First-principles data

Within r2SCAN, tetragonal Li2InGaSe4 in No. 82 (+3% [001] uniaxial strain, lateral dimensions fixed) is found to have an energy relative to the unstrained cell of 3.678 meV/atom and a uniaxial stress, positive in tension of 1.569 GPa.

Within PBEsol, BaCaZnTe3 in Cmcm (+6.75% shear strain between [001] and [100]) is found to have an energy relative to the unstrained cell of 9.239 meV/atom and a shear stress of 1.370 GPa.

Within r2SCAN, 15R-ZnS (uniaxial [11-20] strain of +3.6%) is found to have an energy relative to the unstrained cell of 7.198 meV/atom and a uniaxial stress, positive in tension of 3.239 GPa.

Within GFN1-xTB (tight binding), tetragonal SnSi2 in No. 141 (biaxially strained by -2.25% in the (001) plane) is found to have an energy relative to the unstrained cell of 7.988 meV/atom and a mean in-plane stress, positive in tension of -2.270 GPa.

Within vdW-DF-cx, alpha-SnS ((010)-plane biaxial strain: +2.4%, cell clamped out of plane) (remark: doubtful: it relaxed to a cell whose proportions differ from the given one's by over 8%) is found to have an energy relative to the unstrained cell of 6.149 meV/atom and a mean in-plane stress, positive in tension of 1.614 GPa.

orthorhombic FeNi4 in No. 71 (biaxially strained by -1.5% in the (100) plane) was studied in EAM (force field), where its energy relative to the unstrained cell equals 7.575 meV/atom and its mean in-plane stress, positive in tension equals -7.857 GPa.

rhombohedral MgHg2ZnSe4 in No. 160 (uniaxial [0001] strain of +1.6%) was studied in PBEsol, where its energy relative to the unstrained cell equals 1.328 meV/atom and its uniaxial stress, positive in tension equals 1.018 GPa.

Sc6AlN7 in Immm (+1.6% biaxial strain in the (001) plane, other dimensions held) was studied in HSE06 (remark: doubtful: two programs disagree under PBEsol), where its energy relative to the unstrained cell equals 9.432 meV/atom.

In4P2AsSb in P3m1 (-3% biaxial strain in the (0001) plane, other dimensions held) was studied in LDA, where its energy relative to the unstrained cell equals 23.84 meV/atom and its mean in-plane stress, positive in tension equals -4.889 GPa.

BeHg3TeS3 in R3m (-0.8% uniaxial strain along [1-100]) was studied in MACE-MPA-0 (machine-learned potential), where its energy relative to the unstrained cell equals 0.227 meV/atom and its uniaxial stress, positive in tension equals -0.353 GPa.

In5Ga2P5As2 in R3m (-0.75% biaxial strain in the (0001) plane) was studied in PBEsol, where its energy relative to the unstrained cell equals 1.215 meV/atom and its mean in-plane stress, positive in tension equals -1.065 GPa.

Within PBEsol, zinc-blende GaN in F-43m (-3% uniaxial strain along [111]) is found to have an energy relative to the unstrained cell of 12.20 meV/atom and a uniaxial stress, positive in tension of -10.87 GPa.

Within MACE-MPA-0 (machine-learned potential), MAX-phase Ti2AlN (+2% [1-100] uniaxial strain, lateral dimensions fixed) is found to have an energy relative to the unstrained cell of 4.722 meV/atom and a uniaxial stress, positive in tension of 5.605 GPa.

Within PET-MAD-S 1.6 (machine-learned potential), orthorhombic Si2CGe in No. 25 (uniaxial [010] strain of -1.5%) is found to have an energy relative to the unstrained cell of 1.818 meV/atom and a uniaxial stress, positive in tension of -2.501 GPa.

Within PBEsol, tetragonal Ba3In2O6 in No. 139 (under +1.5% shear between [110] and [001]) is found to have an energy relative to the unstrained cell of 0.463 meV/atom and a shear stress of 0.580 GPa.

Within WC, trigonal Ga2PAs in No. 156 (biaxially strained by +0.5% in the (0001) plane) is found to have an energy relative to the unstrained cell of 0.573 meV/atom and a mean in-plane stress, positive in tension of 0.892 GPa.

hexagonal LiSrP in No. 187 (biaxially strained by -2.4% in the (11-20) plane) was studied in r2SCAN, where its energy relative to the unstrained cell equals 9.354 meV/atom and its mean in-plane stress, positive in tension equals -2.907 GPa.

trigonal Pd9InSb2 in No. 164 (under +6.75% shear between [0001] and [1-100]) was studied in SevenNet-0 (machine-learned potential), where its energy relative to the unstrained cell equals 6.142 meV/atom and its shear stress equals 1.613 GPa.

monoclinic PbCl2 in No. 11 (biaxially strained by +1.5% in the (100) plane) was studied in PBEsol, where its energy relative to the unstrained cell equals 1.237 meV/atom and its mean in-plane stress, positive in tension equals 0.443 GPa.

Within r2SCAN, orthorhombic SiC in No. 44 (biaxially strained by +0.75% in the (010) plane) is found to have an energy relative to the unstrained cell of 1.839 meV/atom and a mean in-plane stress, positive in tension of 3.637 GPa.

tetragonal GaAlN2 in No. 115 ((001)-plane biaxial strain: +1.6%, cell clamped out of plane) was studied in PET-OMat-S (machine-learned potential), where its energy relative to the unstrained cell equals 6.976 meV/atom and its mean in-plane stress, positive in tension equals 6.041 GPa.

Within r2SCAN, tetragonal Ag2CdI4 in No. 121 (biaxially strained by -2.4% in the (100) plane) is found to have an energy relative to the unstrained cell of 2.215 meV/atom and a mean in-plane stress, positive in tension of -0.399 GPa.

Si4C3Ge in I-42m (+1.6% uniaxial strain along [001], other dimensions held) was studied in r2SCAN, where its energy relative to the unstrained cell equals 2.894 meV/atom and its uniaxial stress, positive in tension equals 4.696 GPa.

Within GFN1-xTB (tight binding), Cu in Fm-3m (+2% uniaxial strain along [110], other dimensions held) is found to have an energy relative to the unstrained cell of 1.883 meV/atom and a uniaxial stress, positive in tension of 1.988 GPa.